With DFT-LDA, we obtain for an isolated sheet of WMoS2Se2 [Cm, #8] (1 monolayer) an electron affinity of 4.03 eV. Calculations on As substituting for Se (site 4 of 7) in Al8Se7S [P3m1] (1 in 28) with PBE+D3 (remark: doubtful: it includes the strain energy of another functional's geometry) yield a substitution energy of 1.90 eV.